RaNbO<sub>3</sub> (#194); r2SCAN; spectral width of the transparent region above the lowest plasmon frequency 0.00 eV; hyperbolic bandwidth 0.00 eV; chroma C* 11; lightness in CIE L*a*b* colour space 35; a* 8; b* value -6
Sc3S4 (C2/m), (001) surface; r2SCAN; work function 4.13 eV